Computed values

compound & case & functional & remark & result \\
\hline
a free-standing (101) film of 8 cation layers cut from polar orthorhombic (Pca21) ZrO2 & polar axis c, bare & LDA on r²SCAN+rVV10 geometries & not checked against measurements; includes the effect of the field from its faces' net charge; it may have no barrier to the lower form; only metastable & surface excess energy per unit area relative to the parent crystal, averaged over both sides 2.023 J m-2; ΔE vs. bulk monoclinic (P21/c) 625.3 meV per cation \\
a free-standing (111) film of 5 cation layers cut from polar orthorhombic (Pca21) Hf0.5Zr0.5O2 & polar axis c, Hf and Zr in alternate planes, with 1 H2O taken up on each face per 45 Å² cell & one-shot HSE06 on r²SCAN+rVV10 orbitals and geometries & not checked against measurements; includes the effect of the field from its faces' net charge & slab energy in excess of the bulk crystal and free H$_2$O at 0 K, divided by the total area of both surfaces 0.782 J m-2; total energy referenced to the bulk monoclinic (P21/c) crystal and isolated H$_2$O molecules at T = 0 K 287.7 meV per cation \\
free-standing HfO$_2$ slab (parent phase: polar orthorhombic Pca21, orientation: (111), cation layers: 5) & polarization along c, H$_2$O adsorbed on both sides, 6 per side per 45 Å² surface cell & PBEsol on r²SCAN+rVV10 geometries & not checked against measurements; includes the effect of the field from its faces' net charge & slab energy in excess of the bulk crystal and free H$_2$O at 0 K, divided by the total area of both surfaces -0.734 J m-2; total energy referenced to the bulk monoclinic (P21/c) crystal and isolated H$_2$O molecules at T = 0 K -145.8 meV per cation \\